Simulation summary

| formula | space group | system | experiment | method | result |
|---|---|---|---|---|---|
| Hf3SiO8 | No. 121 | - | - | r²SCAN+rVV10 | crystallographic density Dx 9.13 g/cm³; formation energy with respect to competing phases 49 meV atom⁻¹; cohesive energy 7.61 eV atom⁻¹ |
| Ga2ZrO5 | No. 62 | - | - | r²SCAN | crystallographic density Dx 5.96 g/cm³; formation energy with respect to competing phases 91 meV atom⁻¹; cohesive energy 5.81 eV atom⁻¹ |
| EuRuB4 | No. 55 | - | - | r²SCAN | crystallographic density Dx 7.85 g/cm³; formation energy with respect to competing phases 33 meV atom⁻¹; cohesive energy 6.02 eV atom⁻¹; electronic density of states at the Fermi level N(EF) 0.43 per eV per atom |
| BiMg2InN4 | Pmn21 | - | - | r²SCAN | crystallographic density Dx 6.08 g/cm³; formation energy with respect to competing phases 212 meV atom⁻¹; cohesive energy 3.61 eV atom⁻¹ |
| Sn2O3 | No. 148 | - | - | vdW-DF3-opt2 | crystallographic density Dx 5.51 g/cm³; formation energy with respect to competing phases 47 meV atom⁻¹ |
| Sc5Rh | No. 12 | - | - | PBEsol | crystallographic density Dx 4.28 g/cm³; formation energy with respect to competing phases 55 meV atom⁻¹; electronic density of states at the Fermi level N(EF) 1.34 per eV per atom |
| Zr8C5 | No. 166 | non-spin-polarized | - | r²SCAN | crystallographic density Dx 6.27 g/cm³; cohesive energy 7.26 eV atom⁻¹; electronic density of states at the Fermi level N(EF) 0.299 per eV per atom |
| CeNi3-type YCo3 | - | non-spin-polarized | - | r²SCAN | crystallographic density Dx 8.05 g/cm³; cohesive energy 4.44 eV atom⁻¹; electronic density of states at the Fermi level N(EF) 1.364 per eV per atom |
| SrRhP | No. 14 | - | - | r²SCAN+rVV10 | crystallographic density Dx 5.78 g/cm³; formation energy with respect to competing phases 42 meV atom⁻¹; cohesive energy 4.88 eV atom⁻¹; electronic density of states at the Fermi level N(EF) 0.31 per eV per atom |
| V6SiC3 | No. 11 | - | - | r²SCAN | crystallographic density Dx 5.68 g/cm³; formation energy with respect to competing phases 91 meV atom⁻¹; cohesive energy 6.10 eV atom⁻¹; electronic density of states at the Fermi level N(EF) 0.54 per eV per atom |
| LiLuS2 | R-3m | - | - | r²SCAN | crystallographic density Dx 5.26 g/cm³; formation energy with respect to competing phases -73 meV atom⁻¹; cohesive energy 5.05 eV atom⁻¹ |
| Al8SbAs7 | No. 216 | - | - | r²SCAN | crystallographic density Dx 3.78 g/cm³; formation energy with respect to competing phases 20 meV atom⁻¹; cohesive energy 3.77 eV atom⁻¹ |
| Ti2GeN | P63/mmc | - | - | r²SCAN | crystallographic density Dx 5.94 g/cm³; formation energy with respect to competing phases 23 meV atom⁻¹; cohesive energy 5.80 eV atom⁻¹; electronic density of states at the Fermi level N(EF) 0.50 per eV per atom |
| Ta2BS | No. 194 | - | - | r²SCAN | crystallographic density Dx 11.97 g/cm³; formation energy with respect to competing phases 20 meV atom⁻¹; cohesive energy 7.17 eV atom⁻¹; electronic density of states at the Fermi level N(EF) 0.28 per eV per atom |
| ZrNbSi | No. 139 | - | - | r²SCAN | crystallographic density Dx 6.48 g/cm³; formation energy with respect to competing phases 6 meV atom⁻¹; cohesive energy 6.39 eV atom⁻¹; electronic density of states at the Fermi level N(EF) 0.45 per eV per atom |
| quartz-type GaPO4 | - | - | density 3.567 g/cm³ (trigonal) | r²SCAN+rVV10 | crystallographic density Dx 3.66 g/cm³; formation energy with respect to competing phases -48 meV atom⁻¹; cohesive energy 5.34 eV atom⁻¹ |
| Sr2BiTaO6 | No. 12 | - | - | r²SCAN | crystallographic density Dx 7.43 g/cm³; cohesive energy 5.84 eV atom⁻¹ |
| MnAl3 | I4/mmm | - | MnAl3 (phase not stated): density 3.896 g/cm³ (X-ray) | r²SCAN | crystallographic density Dx 3.92 g/cm³; formation energy with respect to competing phases 4 meV atom⁻¹; cohesive energy 3.72 eV atom⁻¹; electronic density of states at the Fermi level N(EF) 0.40 per eV per atom |
| CuMnGaS3 | No. 8 | - | - | r²SCAN | crystallographic density Dx 4.03 g/cm³; formation energy with respect to competing phases 23 meV atom⁻¹; cohesive energy 3.96 eV atom⁻¹ |
| Hf2NbIn | P4/mmm | - | - | r²SCAN | crystallographic density Dx 11.22 g/cm³; formation energy with respect to competing phases -5 meV atom⁻¹; cohesive energy 5.57 eV atom⁻¹; electronic density of states at the Fermi level N(EF) 0.83 per eV per atom |
| ZrCu3Si2 | No. 12 | - | - | r²SCAN+rVV10 | crystallographic density Dx 6.74 g/cm³; formation energy with respect to competing phases 36 meV atom⁻¹; cohesive energy 5.08 eV atom⁻¹; electronic density of states at the Fermi level N(EF) 0.25 per eV per atom |
| Mn5GeB2 | No. 140 | - | - | r²SCAN | crystallographic density Dx 7.15 g/cm³; formation energy with respect to competing phases 53 meV atom⁻¹; cohesive energy 4.31 eV atom⁻¹; electronic density of states at the Fermi level N(EF) 0.57 per eV per atom |
| Sr3Nb2O7 | No. 139 | - | - | r²SCAN | crystallographic density Dx 5.55 g/cm³; formation energy with respect to competing phases 12 meV atom⁻¹; cohesive energy 6.25 eV atom⁻¹; electronic density of states at the Fermi level N(EF) 0.21 per eV per atom |
| FeZn3 | Pm-3m | - | - | r²SCAN | crystallographic density Dx 8.04 g/cm³; formation energy with respect to competing phases 2 meV atom⁻¹; cohesive energy 2.29 eV atom⁻¹; electronic density of states at the Fermi level N(EF) 0.35 per eV per atom |